Calculated properties

Compound; Space group; System; Method; Remark; Result
amorphous InGaZnO₄ surface with OH at an areal density of 6.9 nm⁻²; -; "F atom (bonded to Ga of the surface; accepting an H bond from O) of reacted NF3 (split into FNO (with O from the slab, with no bond to the surface), F (on Ga and Zn) and F (on Ga)), θ = 0.86 nm⁻²"; r2SCAN on r2SCAN+rVV10 geometries; "one small patch, and a learned potential made the glass; the surface is metastable, as it has a lower form; other products may be lower"; "ground-state Bader charge of F -0.76 e; Bader charge of F with the core hole (hole charge included) 0.01 e; Bader electrons gained by the adsorbate upon core-hole creation (overestimates the charge transfer) 0.25"
hydroxylated alpha-phase Al₂O₃ (0001) with 15.3 × 10¹⁴ bridging OH groups per cm²; -; "F atom (bonded to Ti; one of 2 alike) of intact adsorbed TiF4, θ = 0.73 nm⁻²"; r2SCAN on r2SCAN+rVV10 geometries; -; "ground-state Bader charge of F -0.62 e; Bader charge of F with the core hole (hole charge included) 0.05 e; Bader electrons gained by the adsorbate upon core-hole creation (overestimates the charge transfer) 0.22"
GaN(0001) with 0.75 F per top-layer Ga atom; -; "surface F atom (bonded to Ga; level with the surface's top heavy atom; one of 3 alike)"; r2SCAN on r2SCAN+rVV10 geometries; the slab has an unscreened polarization field; "ground-state Bader charge of F -0.74 e; Bader charge of F with the core hole (hole charge included) 0.03 e"
Ge; -; Al(Ge)–Fᵢ center, at the measured lattice, charge 0, atom: F with 1 Al at 1.74 Å and 1 Ge at 1.90 Å, part of the defect; r2SCAN; -; ground-state Bader charge of F -0.87 e
monoclinic HfO₂(1̄11) hydroxylated to 2.3 bridged and 2.3 terminal OH groups/nm²; -; "F atom (in F4HMoO; bonded to Mo; one of 2 alike) of the adsorbed product of the step O-MoF5* + H2O → O-MoF4(OH)* + HF (earlier: MoF6 binds at O-H and loses F as HF), θ = 0.76 nm⁻²"; r2SCAN on r2SCAN+rVV10 geometries; the product may have lower forms; "ground-state Bader charge of F -0.60 e; Bader charge of F with the core hole (hole charge included) 0.04 e; Bader electrons gained by the adsorbate upon core-hole creation (overestimates the charge transfer) 0.36"
dried amorphous SiO2, with strained, exposed Si and 1.4 free OH per nm²; -; "F atom (in C5HF6O2; bonded to C; one of 6 alike) of reacted hexafluoroacetylacetone (enol) (split into C5HF6O2 (on Si) and H (on O)), coverage 0.69 per nm²"; r2SCAN on r2SCAN+rVV10 geometries; "one small patch, and a learned potential made the glass; the surface is metastable, as it has a lower form; other products may be lower"; "ground-state Bader charge of F -0.66 e; Bader charge of F with the core hole (hole charge included) 0.07 e; Bader electrons gained by the adsorbate upon core-hole creation (overestimates the charge transfer) 0.05; full span of initial-state F 1s XPS shifts within the set of like atoms (highest − lowest) 0.47 eV"
bare Ru(0001); -; "F atom (bonded to W; F-W 1.88 Å) of intact adsorbed WF6, coverage 0.99 per nm²"; r2SCAN on r2SCAN+rVV10 geometries; -; "ground-state Bader charge of F -0.58 e; Bader charge of F with the core hole (hole charge included) 0.03 e; Bader electrons gained by the adsorbate upon core-hole creation (overestimates the charge transfer) 0.84"
bare Si(100), with buckled dimers (p(2×2)); -; "F atom (bonded to Ta; F-Ta 1.88 Å; one of 3 alike) of intact adsorbed TaF5, coverage 0.85 per nm²"; r2SCAN on r2SCAN+rVV10 geometries; partly dissociated, with a bond stretched by over 18%; ground-state Bader charge of F -0.66 e
zinc selenide (ZnSe); No. 216; F replacing Se at the coherent twin interface with (111) twin plane, rotation twin, q = +1; r2SCAN; -; "fluorine Bader net charge at the nearest site to the fault plane -0.80 e; distance between fluorine and its closest atom, for F on the site nearest the fault plane 2.013 Å; QTAIM charge of F at a site remote from the fault -0.80 e; distance between F and its closest neighboring atom, far from the fault 2.016 Å"
H-terminated Si₀.₅Ge₀.₅(100)-(2×1) (one H per dimer atom); -; "F atom (bonded to Si of the surface; one of 2 alike) of reacted F2 (split into 2 × F (on Si)), θ = 0.82 nm⁻²"; r2SCAN on r2SCAN+rVV10 geometries; "one random arrangement of the alloy; other products may be lower"; "ground-state Bader charge of F -0.86 e; Bader charge of F with the core hole (hole charge included) -0.05 e; Bader electrons gained by the adsorbate upon core-hole creation (overestimates the charge transfer) 0.18"
Rh-Al compound RhAl; No. 221; fluorine trapped by the rhodium vacancy, F coordinated by 2 Al; r2SCAN; -; "Bader charge on F -0.99 e; F Bader volume 10.2 Å^3"
surface-fluorinated monoclinic ZrO₂(001) bearing 7.5 bridging fluorine atoms per square nanometer; -; "surface F atom (bonded to 2 Zr; 0.6 Å below the surface's top heavy atom; one of 4 alike)"; r2SCAN on r2SCAN+rVV10 geometries; -; "ground-state Bader charge of F -0.77 e; Bader charge of F with the core hole (hole charge included) -0.01 e"
Ir(111) surface with a 1/4 ML (2×2) oxygen overlayer in fcc hollow sites; -; "F atom (bonded to Ir of the surface; one of 2 alike) of reacted XeF2 (split into Xe (on Ir) and 2 × F (on Ir)), θ = 0.98 nm⁻²"; r2SCAN on r2SCAN+rVV10 geometries; other products may be lower; "ground-state Bader charge of F -0.57 e; Bader charge of F with the core hole (hole charge included) 0.01 e; Bader electrons gained by the adsorbate upon core-hole creation (overestimates the charge transfer) 0.45"
β-Si3N4(0001) with 6.0 NH2 and 6.0 NH per nm²; -; "F atom (in F5Mo; bonded to Mo; F-Mo 1.91 Å) of the adsorbed product of the step N-H* + MoF6 → N-MoF5* + HF, coverage 0.67 per nm²"; r2SCAN on r2SCAN+rVV10 geometries; "the product may have lower forms; less sure, as electrons probably drifted into a level that the hole pulls down"; "Bader charge of F with the core hole (hole charge included) 0.03 e; Bader electrons gained by the adsorbate upon core-hole creation (overestimates the charge transfer) 0.40"
Si-terminated bare CoSi₂(111) surface (outermost trilayer Si-Co-Si); -; "F atom (bonded to Si of the surface; one of 2 alike) of reacted MoF6 (split into F4Mo (on Co and Si) and 2 × F (on Si)), θ = 0.91 nm⁻²"; r2SCAN on r2SCAN+rVV10 geometries; other products may be lower; "ground-state Bader charge of F -0.85 e; Bader charge of F with the core hole (hole charge included) -0.08 e; Bader electrons gained by the adsorbate upon core-hole creation (overestimates the charge transfer) 0.34"
Ti-Al compound TiAl₃; No. 139; point defect Fᵢ, most favorable position, F surrounded by 2 Al and 1 Ti atoms; r2SCAN; -; "Bader charge on F -1.04 e; F Bader volume 9.8 Å^3"